1. the reaction CH2C(O)CHCC(CC)CC* → CH2C(O)CHCC(C)CC* + C* on Ru(10-11): RPBE//rev-vdW-DF2 (remark: not checked against measurements) reaction energy (each species adsorbed separately) -0.69 eV
2. bond scission of adsorbed SiBr(CH3)3 that gives Si(CH3)3* and Br* on molybdenum (110): RPBE//rev-vdW-DF2 (remark: not checked against measurements) reaction energy (each species adsorbed separately) -1.23 eV